Simulation summary

triclinic ZnGe2P2 (space group P1, no. 1)
functional: r²SCAN+rVV10
density: 4.45 g/cm3
decomposition energy ΔE_d (compound minus competing phases): 17 meV per atom
cohesive energy (E_coh): 3.59 eV atom⁻¹

Y2Sc4Rh3B6 (space group P6/mmm)
functional: r²SCAN
density: 5.92 g/cm3
decomposition energy ΔE_d (compound minus competing phases): 107 meV per atom
cohesive energy (E_coh): 5.99 eV atom⁻¹
DOS at the Fermi level: 0.48 per eV per atom

monoclinic CuAsF5 (space group P2_1, no. 4)
functional: r²SCAN+rVV10
calculated band-gap energy: 2.07 eV

CaCo3Cu5 (space group P3m1)
functional: r²SCAN
density: 7.37 g/cm3
decomposition energy ΔE_d (compound minus competing phases): 38 meV per atom
cohesive energy (E_coh): 4.01 eV atom⁻¹
DOS at the Fermi level: 0.48 per eV per atom

orthorhombic Sr2YAlO5 (space group Pbcm, no. 57)
functional: r²SCAN
E_form: -3.36 eV atom⁻¹

monoclinic Y2RuO5 (space group C2/m, no. 12)
functional: PET-OMat, harmonic, on a structure that the potential relaxed and DFT didn't
MLIP-predicted lowest ω_opt(Γ) (< 0 if imaginary): 112 cm⁻¹
ω_max(Γ) (MLIP, no LO-TO splitting): 648 cm⁻¹
lowest phonon frequency at cell-doubling wavevectors from a machine-learning potential (negative if imaginary): 49 cm⁻¹
frequency of the most unstable phonon mode with a machine-learned interatomic potential (negative, or 0 if all modes are stable): 0 cm⁻¹
upper limit of the phonon spectrum predicted by an ML potential: 665 cm⁻¹
average phonon frequency from a machine-learning interatomic potential: 323 cm⁻¹

cubic KBa4B3N6 (space group Im-3m, no. 229)
functional: r²SCAN
cell volume per atom: 18.6 A^3/atom

CaMnAl2O6 (space group P3112)
functional: r²SCAN+U
E_form: -2.97 eV atom⁻¹